Calculations on an O atom (bonded to 1 In, 1 Ga and 1 Zn; 3.37 Å from the defect) at an O vacancy holding two H (charge 0; as two H on metals; the missing O was bonded to 2 In and 1 Ga; nearest metals In at 2.0 Å, Ga at 2.0 Å, In at 2.9 Å, Ga at 3.6 Å and Ga at 3.9 Å) in am-InGaZnO₄ with DFT (r2SCAN) (remark: such values missed their lab check; a learned potential made the glass; includes a lasting rearrangement of the glass) yield a C_Q(¹⁷O) of 5.92 MHz and a quadrupolar asymmetry parameter ηQ of 0.50.